Computed values

Crystal & Case & Theory & Remark & Result \\
\hline
amorphous InGaZnO4 of low density (4.75 g/cm³) & Ga atom (bonded to 5 O; to 4 O without the defect; 3.71 Å from the defect) at an O vacancy with one H 4.1 Å away (charge +1; as H on metal; the missing O was bonded to 2 Ga and 1 Zn; the metals nearest to the vacant site are Zn at 2.0 Å, Ga at 2.5 Å, Ga at 3.3 Å, In at 3.6 Å and In at 3.7 Å) & r2SCAN meta-GGA & not checked against measurements; a learned potential made the glass; includes a lasting rearrangement of the glass; without the cell's charged background, about 0.2 eV higher per unit of positive charge; with the core hole its sign may differ & initial-state Ga 1s core-level binding energy shift relative to the Ga average in the defect-free film 0.15 eV; Ga 1s BE shift (initial state only, same atom, defective minus pristine) 0.05 eV \\
substitutional Nb on the Ti site 4.5 Å below the Si-terminated C49-TiSi$_{2}$(021) surface & a shortest, c intermediate, b longest axis & rev-vdW-DF2 & this method missed its lab check on pure metals; the real surface would probably be partly covered by its own adatoms & Nb_Ti defect formation energy with chemical potentials from solid Nb and solid Ti 0.31 eV \\
NO on S's site in free-standing monolayer 1T-SnS2 & - & rev-vdW-DF2 & not checked against measurements & formation energy when neutral (from N2 gas, O2 gas and α-S) 0.46 eV \\
Cl_O in amorphous In-Ga-Zn-O (In:Ga:Zn = 1:1:2) & charge +1, as a chloride ion, with Cl bonded to Zn at 2.36 Å, In at 2.49 Å & r2SCAN meta-GGA & a learned potential made the glass & highest harmonic frequency from a partial Hessian of the defect atoms only 282 cm^-1; net charge on that Cl (Bader partitioning) -0.65 e \\